DFT results

DFT (PBE) run on SbVN₂Cl₂, 2D sheet finished: density of states within about 0.2 eV of the Fermi level = 0.378 states/eV per atom
DFT (PBE) run on MoWGeSi₃ in Cm, #8, +3% equibiaxial strain in (001), other strain components zero finished: density of states within about 0.2 eV of the Fermi level = 0.171 states/eV per atom, energy relative to the unstrained cell = 36.93 meV/atom, mean in-plane stress, positive in tension = 12.77 GPa
WC run on Cu₄NiCo in R3̄m, #166 finished: density of states within about 0.2 eV of the Fermi level = 1.216 states/eV per atom, spin polarisation near the Fermi level = -55.98 %, largest spin moment on one atom = 1.517 μB
r2SCAN meta-GGA run on TlSc₃ in Pm3̄m, #221 finished: density of states within about 0.2 eV of the Fermi level = 1.957 states/eV per atom, mean Fermi velocity = 1.616 10⁵ m/s, shear modulus (Hill average) = 27.11 GPa, Young's modulus (Hill average) = 71.26 GPa, elastic constant C11 = 89.94 GPa, elastic constant C12 = 51.02 GPa